* W [Im-3m, #229], Cu at a substitutional site: PBEsol + defect scattering theory (remark: spin-orbit coupling would change it) residual resistivity in the dilute limit 7.28 μΩ cm per at.%
* Ru2Al3 [I4/mmm, #139], W atom occupying a Ru lattice site: RPBE + defect scattering theory (remark: not checked against measurements) residual resistivity in the dilute limit (averaged over directions) 36.5 μΩ cm per at.%
* RhSi [Pnma, #62], Pt atom occupying a Si lattice site: RPBE + defect scattering theory (remark: not checked against measurements; only the initial slope, as a whole at.% may add far less) residual resistivity in the dilute limit (averaged over directions) 301 μΩ cm per at.%
* LiAl [Fd-3m, #227], Al monovacancy: RPBE + defect scattering theory (remark: not checked against measurements; may not be converged with the cell's size; a host atom left its site as it relaxed) residual resistivity in the dilute limit 60.9 μΩ cm per at.%
* TiSi2 [Cmcm, #63], Ni atom occupying a Si lattice site, Si site, Wyckoff 4c, nearest neighbor Si, d_NN = 2.51 Å: r²SCAN + defect scattering theory (remark: not checked against measurements) residual resistivity in the dilute limit (averaged over directions) 45.8 μΩ cm per at.%, residual resistivity in the dilute limit (along a) 23.7 μΩ cm per at.%, residual resistivity in the dilute limit (along b) 90.0 μΩ cm per at.%, residual resistivity in the dilute limit (along c) 23.5 μΩ cm per at.%
* PtAl2 [Fm-3m, #225], Al on the Pt site: r²SCAN + defect scattering theory (remark: not checked against measurements; spin-orbit coupling would change it) residual resistivity in the dilute limit 3.97 μΩ cm per at.%
* Au [Fm-3m], Sb on Au's site: PBEsol + defect scattering theory residual resistivity in the dilute limit 6.51 μΩ cm per at.%
* ScSi [Cmcm, #63], Si monovacancy: r²SCAN + defect scattering theory (remark: not checked against measurements; it's magnetic in only some functionals) residual resistivity in the dilute limit (averaged over directions) 47.7 μΩ cm per at.%, residual resistivity in the dilute limit (along a) 84.7 μΩ cm per at.%, residual resistivity in the dilute limit (along b) 47.8 μΩ cm per at.%, residual resistivity in the dilute limit (along c) 10.5 μΩ cm per at.%
* Ag [Fm-3m, #225], Ti at a substitutional site: RPBE + defect scattering theory (remark: it's magnetic in only some functionals) residual resistivity in the dilute limit 10.8 μΩ cm per at.%
* PtSi [Pnma, #62], B atom occupying a Si lattice site: RPBE + defect scattering theory (remark: not checked against measurements; the crystal distorts easily, so it may depend on the cell; may not be converged with the cell's size) residual resistivity in the dilute limit (averaged over directions) 10.2 μΩ cm per at.%
* Ta [Im-3m], Pb on Ta's site: LAK + defect scattering theory residual resistivity in the dilute limit 8.31 μΩ cm per at.%
* LuSi [Cmcm, #63], Si interstitial: LAK + defect scattering theory (remark: not checked against measurements) residual resistivity in the dilute limit (averaged over directions) 45.3 μΩ cm per at.%
* Ru2Si [Pnma, #62], Cl at an interstitial site: LAK + defect scattering theory (remark: not checked against measurements; a host atom left its site as it relaxed) residual resistivity in the dilute limit (averaged over directions) 55.3 μΩ cm per at.%
* CuAl2 [I4/mcm, #140], C at an interstitial site: LAK + defect scattering theory (remark: not checked against measurements) residual resistivity in the dilute limit (averaged over directions) 10.1 μΩ cm per at.%
* Pd2Al3 [P-3m1], Al on Pd's site: PBEsol + defect scattering theory (remark: not checked against measurements) residual resistivity in the dilute limit (averaged over directions) 7.44 μΩ cm per at.%
* Al3V [I4/mmm, #139], vanadium on the Al site, Al 4d site, D0_22 structure: r²SCAN + defect scattering theory (remark: not checked against measurements; only the initial slope, as a whole at.% may add far less; may not be converged with the cell's size; it's magnetic in only some functionals) residual resistivity in the dilute limit (averaged over directions) 207 μΩ cm per at.%, residual resistivity in the dilute limit (along a) 212 μΩ cm per at.%, residual resistivity in the dilute limit (along c) 197 μΩ cm per at.%